[TASK] V_O + H near the interface of a-SiO2 on a-InGaZnO4, d_int = 1.3 Å (in a-InGaZnO4, from interface #1) (remark: one site in one model; a metastable level in HSE06; the passivant doesn't stay bonded at the defect; includes a wider rearrangement of the stack; the same calculation in HSE06 missed its lab check): Et − Ev (+2/+1), a-InGaZnO4 = 1.39 eV
[HISS] tin substituting for gallium together with added fluorine near the amorphous Al2O3/amorphous InGaZnO4 interface, d_int = 0.6 Å (in a-InGaZnO4, from interface #1) (remark: one site in one model; includes a wider rearrangement of the stack; the same calculation in HSE06 missed its lab check): Et − Ev (+2/0), a-InGaZnO4 = 1.68 eV